We ran HSE06 hybrid DFT on the point defect Cl_i in rhombohedral BTO (remark: the guest may have taken a host atom's site; this charge state isn't settled) and found that its distance from the Cl atom to its nearest neighbour, Ti (charge +1) is 2.38 Å and its distance from the Cl atom to its nearest neighbour, Ti (charge -1) is 2.38 Å.